BaPd2Al2 (1 0 3) surface (P4/nmm)
functional: DFT-r2SCAN
surface energy: 0.8 J/m2

Cu2SiTe2Se (Cmc21)
functional: r2SCAN's bands fitted to HSE06's (with spin-orbit coupling)
band gap of the bands used, in HSE06 with spin-orbit coupling: 0.94 eV

CrRu3B8 (P-6m2)
functional: DFT-PBEsol
bulk modulus: 309 GPa

GdAu3O6 (C2/m)
functional: DFT-r2SCAN
volume: 14 Å³/atom

CaNb2CN2 (P-3m1)
functional: DFT-r2SCAN
formation energy: -1.2 eV/atom

Y3CN (Fddd)
functional: DFT-r2SCAN
formation energy: -1.0 eV/atom

TlTaS3 (Pnma), temperature: 600, bands: hse06, carriers: electrons, doping: 19
functional: strained cells' stresses (r2SCAN+rVV10)
longitudinal modulus, as AMSET was given it: 67 GPa

Cd2Ge2As3P (C2), (10-1) surface
functional: r2SCAN+rVV10
surface energy: 0.9 J/m2